Computed values

TaMo7 in P4/mmm; DFT-r2SCAN; phonon contribution to the basal-plane electrical resistivity at 300 K 6.869 uOhm cm; ρc (phonon-limited, 300 K) 7.133 uOhm cm; total EPC strength λ 0.267; electron mean free path (EMFP) at 300 K 15.80 nm
Zn3Al in Pm-3m; DFT-r2SCAN; phonon contribution to the basal-plane electrical resistivity at 300 K 4.409 uOhm cm; ρc (phonon-limited, 300 K) 4.461 uOhm cm; total EPC strength λ 0.505; electron mean free path (EMFP) at 300 K 14.06 nm
CuRh2 in P-3m1, with the lattice vectors of IrRh2; DFT-PBEsol; phonon contribution to the basal-plane electrical resistivity at 300 K 8.137 uOhm cm; ρc (phonon-limited, 300 K) 8.547 uOhm cm; total EPC strength λ 0.288; electron mean free path (EMFP) at 300 K 7.797 nm
PtPdNi2Si2 in P4mm, +0.8% uniaxial strain along [001]; DFT-PBEsol; phonon contribution to the basal-plane electrical resistivity at 300 K 11.05 uOhm cm; ρc (phonon-limited, 300 K) 14.19 uOhm cm; total EPC strength λ 0.125; electron mean free path (EMFP) at 300 K 24.28 nm
BaPtGa3 in I4mm; DFT-r2SCAN; phonon contribution to the basal-plane electrical resistivity at 300 K 21.38 uOhm cm; ρc (phonon-limited, 300 K) 37.70 uOhm cm; total EPC strength λ 0.571; electron mean free path (EMFP) at 300 K 6.239 nm
VRuGa in I4mm; DFT-r2SCAN; phonon contribution to the basal-plane electrical resistivity at 300 K 22.70 uOhm cm; ρc (phonon-limited, 300 K) 28.61 uOhm cm; total EPC strength λ 0.259; electron mean free path (EMFP) at 300 K 7.417 nm
WRh3 in P63/mmc; DFT-r2SCAN; phonon contribution to the basal-plane electrical resistivity at 300 K 23.14 uOhm cm; ρc (phonon-limited, 300 K) 19.04 uOhm cm; total EPC strength λ 0.412; electron mean free path (EMFP) at 300 K 6.519 nm
IrPt in R-3m, with the lattice vectors of IrRh; DFT-PBEsol; phonon contribution to the basal-plane electrical resistivity at 300 K 6.633 uOhm cm; ρc (phonon-limited, 300 K) 5.645 uOhm cm; total EPC strength λ 0.398; electron mean free path (EMFP) at 300 K 7.097 nm
Ru2GaAl in P4/mmm, on the lattice of Co2GaAl; DFT-r2SCAN; phonon contribution to the basal-plane electrical resistivity at 300 K 4.935 uOhm cm; ρc (phonon-limited, 300 K) 4.991 uOhm cm; total EPC strength λ 0.302; electron mean free path (EMFP) at 300 K 11.85 nm
MgRh2CuB in P4/mmm, with the lattice vectors of MgRh2PtB; DFT-r2SCAN; phonon contribution to the basal-plane electrical resistivity at 300 K 50.28 uOhm cm; ρc (phonon-limited, 300 K) 44.64 uOhm cm; total EPC strength λ 0.238; electron mean free path (EMFP) at 300 K 12.91 nm
NbCu2Ag in P4/mmm; DFT-r2SCAN (remark: doubtful); phonon contribution to the basal-plane electrical resistivity at 300 K 21.12 uOhm cm; ρc (phonon-limited, 300 K) 48.04 uOhm cm; total EPC strength λ 0.751
BaScSi in P4/nmm; DFT-r2SCAN; phonon contribution to the basal-plane electrical resistivity at 300 K 91.53 uOhm cm; ρc (phonon-limited, 300 K) 79.54 uOhm cm; total EPC strength λ 0.645; electron mean free path (EMFP) at 300 K 2.796 nm
YTiNi4Ga2 in P-6m2, with the lattice vectors of YScNi4Ga2; DFT-r2SCAN; phonon contribution to the basal-plane electrical resistivity at 300 K 27.95 uOhm cm; ρc (phonon-limited, 300 K) 98.12 uOhm cm; total EPC strength λ 0.494; electron mean free path (EMFP) at 300 K 3.880 nm
SrCu2Si2 in I4/mmm; DFT-PBEsol; phonon contribution to the basal-plane electrical resistivity at 300 K 11.32 uOhm cm; ρc (phonon-limited, 300 K) 7.352 uOhm cm; total EPC strength λ 0.280; electron mean free path (EMFP) at 300 K 13.11 nm
PdNiGe in P4/nmm, -0.5% uniaxial strain along [001]; DFT-PBEsol; phonon contribution to the basal-plane electrical resistivity at 300 K 11.32 uOhm cm; ρc (phonon-limited, 300 K) 12.34 uOhm cm; total EPC strength λ 0.117; electron mean free path (EMFP) at 300 K 25.21 nm
La3Sb2Se in P-3m1; DFT-r2SCAN; phonon contribution to the basal-plane electrical resistivity at 300 K 31.88 uOhm cm; ρc (phonon-limited, 300 K) 41.45 uOhm cm; total EPC strength λ 0.240; electron mean free path (EMFP) at 300 K 8.941 nm